Simulation summary

1. sp²-bonded a-BN with one extra Li atom, Fermi level at mid-gap: PBEsol on r2SCAN geometries (remark: not checked against measurements; the glass is a bond-switching model) lowest-energy charge state 1 e
2. the gas-phase reaction AlMe2(NEt2) → AlMe(NEt2) + Me: a collision-limit estimate on CCSD(T)//PBE0-D3(BJ) (remark: not checked against measurements) log10 k∞ (s⁻¹), upper bound, 200 °C -19.9, log10 k∞ (s⁻¹), upper bound, 300 °C -13.2, log10 k∞ (s⁻¹), upper bound, 400 °C -8.5
3. CH4 on the (111) surface of iridium: r2SCAN+rVV10//rev-vdW-DF2 (remark: the same calculation in rev-vdW-DF2 missed its lab check on binding energies) adsorption Gibbs free energy ΔG_ads(T, p) at T = 200 °C and p = 10 Pa, harmonic approximation 0.62 eV, adsorption Gibbs free energy ΔG_ads(T, p) at T = 300 °C and p = 10 Pa, harmonic approximation 0.77 eV, adsorption Gibbs free energy ΔG_ads(T, p) at T = 400 °C and p = 10 Pa, harmonic approximation 0.92 eV
4. TiB2 (P6/mmm), dissolved Ag, rich limits set by the pure elements or spontaneous vacancies, ignoring other compounds: DFT-r2SCAN (remark: not checked against measurements; may not be converged with the cell's size; this route is in doubt) activation energy for interstitial diffusion at equilibrium under Ti-rich conditions, referenced to the most stable site 8.18 eV, activation energy for interstitial diffusion at equilibrium under B-rich conditions, referenced to the most stable site 10.37 eV
5. ionizing collision of an electron with a free WO2H2 molecule producing W(O)H2 + O⁺ + 2e: r2SCAN-D4//ωB97X-D3(BJ) (remark: not checked against measurements) thermodynamic threshold energy at 0 K 21.38 eV
6. a single Mo adatom on two layers of pseudomorphic Ir on Rh(111): DFT-PBEsol (remark: the added element's arrangement is assumed) shortest distance to an Ir atom at the transition state of the lowest-barrier hop 2.29 Å, elevation above the unadsorbed surface's outermost atom at the activated state of the easiest hop 1.83 Å, q_Bader(TS), lowest-barrier hop 0.75 e, abs(ms) of the adatom from Hirshfeld partitioning, saddle point of the lowest-barrier hop 0.00 μB
7. monoclinic hafnia, carbon–fluorine defect pair (C(O)–F(O)), charge +2, spin 1/2, on the O site with 3 Hf at a mean 2.08 Å and the O site with 3 Hf at a mean 2.08 Å, about C1 symmetry, nucleus: O with 4 Hf at 2.09 to 2.23 Å, 2.68 Å from the atom with the most spin: r2SCAN on HSE06 geometries ¹⁷O CQ -0.90 MHz, N↑ − N↓ in the atom's Voronoi cell 0.015 electrons
8. silicon (Si), sulfur on a lattice site, charge +1, 1 unpaired electron, no free-carrier scattering: r2SCAN + T-matrix and Boltzmann transport (remark: this method missed its lab check on dopants that give free carriers; leaves out scattering by the defect's spin or reorientation; rough, as it's largely extrapolated to long waves) κL at 300 K with 1 × 10²¹ defects/cm³ 20.2 W/m-K
9. amorphous hydrogenated silicon carbonitride (a-SiCN:H) containing 21 at.% hydrogen (Si46N32C26H28 model), one CO molecule, at one cell's lowest site, centred 2.65 Å from the nearest atom of the undisturbed glass, closest contact C to H 2.53 Å: r2SCAN on r2SCAN+rVV10 geometries (remark: not checked against measurements; the glass is a bond-switching model; for the intact gas, which may also react with the glass) solution energy (relative to the free gas, negative if bound) -0.05 eV
10. ZrTe3 (P21/m), r2SCAN structure, axes b < a < c: LAK + Boltzmann transport with a constant mean free path (remark: not checked against measurements; without dispersion, so weakly bound layers or chains may lie too far apart) transverse orbital magnetoresistance ratio averaged over three axes for field times mean free path of 100 T nm 2.5 %, transverse orbital magnetoresistance ratio averaged over three axes for field times mean free path of 1000 T nm 52 %, ordinary (orbital) longitudinal magnetoresistance averaged over three axes at a field–mean-free-path product of 100 T nm 1.1 %, ordinary (orbital) longitudinal magnetoresistance averaged over three axes at a field–mean-free-path product of 1000 T nm 13 %
11. wurtzite AlN doped with 8.33% Gd on the cation sites, (0001) film at -1% biaxial strain, one quasi-random Al44Gd4N48 cell, lowest unconstrained path found for polarization reversal in 48 formula units: DFT-PBEsol (remark: not checked against measurements) transition-state energy for polarization switching, relative to the initial polar state 72.3 meV per formula unit
12. ZrO2:In,Ta (12.5 and 12.5 cat%, respectively) in the monoclinic P21/c phase, stress-free, one quasi-random Zr24In4Ta4O64 cell: r2SCAN+rVV10 average Born effective charge of In 3.67 e, average Born effective charge of Zr 5.31 e, average Born effective charge of Ta 6.29 e, average Born effective charge of O -2.61 e
13. α-GeSe (Pnma), Ti on Ge's site, with the pure elements as reservoirs: rev-vdW-DF2 with HSE06 band edges (remark: not checked against measurements) defect formation energy with EF halfway between the VBM and CBM -0.40 eV, favored charge state for the Fermi level at the gap center 1 e
14. gaseous CuF(NH2), name: amidofluorocopper: B2GP-PLYP-D3(BJ)//ωB97X-D3(BJ) (remark: not checked against measurements; the double hybrid and the other functionals disagree) vertical electron affinity (VEA) 3.11 eV, EA_ad 3.24 eV
15. the gas-phase reaction GaH3(C2H4) → GaH3 + C2H4: r2SCAN-D4//PBE0-D3(BJ) (remark: this method missed its lab check; a ligand is only loosely held) bond dissociation energy at 298 K (as an enthalpy) 42.8 kJ mol⁻¹
16. trigonal tungsten semicarbide (W2C) (P-31m, No. 162), vacancy-mediated migration of silver, on W's site, paired with a vacancy of W: DFT-r2SCAN (remark: not checked against measurements; activation energies built on it missed their lab check) migration barrier Em (∥ [001]) 3.26 eV, upper-bound activation energy for migration in three dimensions 3.37 eV, energy of the highest solute–vacancy exchange transition state above the lowest-energy solute–vacancy pair 2.43 eV
17. gaseous AlMe2(OiPr), name: isopropoxodimethylaluminium (DMAI): ωB97M-V//ωB97X-D3(BJ) (remark: the ion is at best metastable) Al 3p weight in the excess-electron MO of the relaxed anion 45 %, Al 3s weight in the excess-electron MO of the relaxed anion 17 %, H 1s weight in the excess-electron MO of the relaxed anion 7 %, C 2p weight in the excess-electron MO of the relaxed anion 5 %, C 2s weight in the excess-electron MO of the relaxed anion 4 %, contribution from outside the free atoms' occupied shells to the extra electron's orbital in the optimised anion 18 %
18. bare Cu(111) surface, ordered monolayer of the alkyne C14H26 (R-C≡CH → RCC* + ½ H2, R = dodecyl), 4.55 molecules per nm², 1 per cell: optB88-vdW on rev-vdW-DF2 geometries (remark: not checked against measurements; noisy by about 0.05 eV) work function of the surface without the monolayer 5.06 eV
19. L10 PdCd, (111) top surface, current in that plane and perpendicular to [1-10], single crystal with fully diffuse surfaces: r2SCAN + a Boltzmann size-effect model (remark: not checked against measurements; its bulk resistivity comes from a calculation that missed its lab check) 295 K resistivity of a 5 nm-thick film 10.8 micro-ohm cm, 295 K resistivity of a 10 nm-thick film 7.14 micro-ohm cm, 295 K resistivity of a 20 nm-thick film 5.06 micro-ohm cm
20. the aqueous cleavage of the Si-O bond of Si(CH2NH2)(OH)2-OSiH3 (a cluster model of a low-k film or a silane's monolayer) by acid hydrolysis with H3O⁺, 3 further explicit waters, etchant at 1 mol/L, associative path: r2SCAN-D4/SMD//B3LYP-D4 (remark: this method missed its lab check; in ωB97M-V/SMD it lies below a neighboring minimum, so is no barrier from that side) Gibbs energy change at 25 °C on going from the separated reactants to transition state 1 (Si-O formation accompanied by 2 H transfers) -7.2 kJ mol⁻¹, G_rel of transition state 2 (H transfer and Si–O bond rupture, 25 °C, zero at the isolated reactants) 2.7 kJ mol⁻¹
21. monoclinic ZrO2(-111) with a bridging hydroxyl coverage of 4.5 OH/nm², reaction O-H* + ZrCp(NMe2)3 → O-Zr(C5H5)(NMe2)2* + HNMe2 (first ligand exchange), 1.33 nm² cell: HSE06-D3(BJ)//r2SCAN+rVV10 (remark: not checked against measurements; a more strongly bound state lies off this path) precursor-state adsorption energy before reaction (negative = bound) -1.61 eV
22. gaseous CH2FI, name: fluoroiodomethane: CCSD(T)//ωB97X-D3(BJ) (remark: not checked against measurements) AEA to a weakly bound anionic complex of fragments 0.98 eV
23. bare NiSi(010), in the setting Pnma, whose b is the shortest axis, Cl atom (bonded to Si, and to Si of the surface) of intact adsorbed SiMeCl3, coverage 0.89 per nm²: PBEsol ΔSCF on r2SCAN+rVV10 geometries (remark: not checked against measurements; the thin slab distorts; the surface is metastable, as it has a lower form; at best metastable, as a reacted form is lower) core-level Cl 2p3/2 binding-energy shift (relative to Cl bonded to Si in gaseous SiMeCl3, after adding the adsorbate-free surface's work function) -1.82 eV
24. Ruddlesden-Popper-type Sr5Ti4O13, (001) film at +1% biaxial strain, space group Cmc21, the ideal Ruddlesden-Popper cell's axes a ≤ b, single domain at 0 K and fixed strain: DFT-PBEsol (remark: the same calculation in r2SCAN+rVV10 missed its lab check; functionals disagree on how polar it is; the cell is polar, so this may be a frozen ferroelectric's response; its symmetry isn't settled) avg. static dielectric constant κ 131, total (electronic + ionic) out-of-plane dielectric constant 44.6, zero-frequency relative permittivity along a 174, static εr along b 174, static dielectric constant along c 44.6